First-principles data

Crystal, Space group, Case, Functional, Remark, γ_surf [J m-2], expt.
(100) double perovskite strontium magnesium tungstate surface, "I4/m, No. 87", 11.1 Å thin film, PBEsol, -, 1.4, -
delta′-NbN, P63/mmc, "(10-10) surface, 10.3 Å film", PBE, -, 2.2, -
(110) half-Heusler MgPtSb surface, -, 6.7 Å thin film, PET-OMAD-S (machine-learned potential), -, 1.0, -
(101) tetragonal diplatinum silicide surface, -, 16.4 Å thin film, rev-vdW-DF2, -, 1.6, -
(11-20) Sn2GePb surface, "P3m1, No. 156", 6.9 Å thin film, LDA, doubtful: it includes the strain energy of another functional's geometry, 0.5, -
(100) SrCu2Sb2 surface, "P4/nmm, No. 129", 11.3 Å thin film, r2SCAN, -, 0.6, -
(110) zinc-blende indium(III) antimonide surface, -, 9.4 Å thin film, r2SCAN+rVV10, doubtful: it includes the strain energy of another functional's geometry, 0.5, -
(100) InAl3As4 surface, "I4/mmm, No. 139", 13.4 Å thin film, MACE-MPA-0 (machine-learned potential), -, 0.3, -
(100) ferroelectric orthorhombic zirconium oxide surface, -, 7.9 Å thin film, MACE-MPA-0+D3(BJ) (machine-learned potential), "doubtful: the cells may differ in a second way, such as a distortion that only some of them made, so their differences needn't come from the stated change", 1.3, "ZrO2 (amorphous): mean surface energy = 0.7 J/m² (surface enthalpy, derived from calorimetric data)"
(11-20) CdHgTe2 surface, "R3m, No. 160", 9.4 Å thin film, PBE, -, 0.1, -
NbMoN2, P-6m2, "(11-20) surface, 8.8 Å film", SevenNet-l3i5 (machine-learned potential), -, 1.2, -
GaAl2As3, Imm2, "(100) surface, 4.1 Å film", PBE+D3(BJ), doubtful: it includes the strain energy of another functional's geometry, 0.7, -
(110) HfGeTe4 surface, "Cmc21, No. 36", 3.8 Å thin film, PET-OMat-S (machine-learned potential), -, 0.3, -
(100) Re2SiGe surface, "P21, No. 4", 9.6 Å thin film, PBEsol, -, 2.2, -
HfO2, P42/nmc, "(100) surface, 5.3 Å film", vdW-DF-cx, doubtful: it includes the strain energy of another functional's geometry, 2.2, -
Ti2HgSn, Pmmm, "(110) surface, 9.7 Å film", PBEsol, -, 1.2, -
(110) rock-salt tin antimonide surface, "Fm-3m, No. 225", 4.3 Å thin film, MACE-MPA-0 (machine-learned potential), -, 0.2, -
(001) monoclinic GaAlO3 surface, -, 22.2 Å thin film, PBE, doubtful: it includes the strain energy of another functional's geometry, 1.3, -
(11-20) ZrMoP2 surface, "P-6m2, No. 187", 9.9 Å thin film, PET-OMAD-S (machine-learned potential), -, 2.2, -
In2Ga3As5, C2, "(100) surface, 18.5 Å film", PBEsol, -, 0.8, -
(111) AuCu3-type ScIn3 surface, "Pm-3m, No. 221", 10.3 Å thin film, PBEsol, -, 0.7, -
Au, Fm-3m, "(111) surface, 14.1 Å film", CHGNet 0.3.0 (machine-learned potential), -, 0.4, "Au (fcc, Fm-3m): mean surface energy = 1.4 J/m² (solid surface tension)"
(100) AgCu2Sn2 surface, "C2/m, No. 12", 3.9 Å thin film, PET-OMAD-S (machine-learned potential), -, 0.8, -
elemental gallium (Ga), "Cmce, No. 64", "(100) surface plane, 4.5 Å thin film", PET-OMAD-S (machine-learned potential), -, 0.6, Ga (Cmce): mean surface energy = 0.77 J/m² (293 K)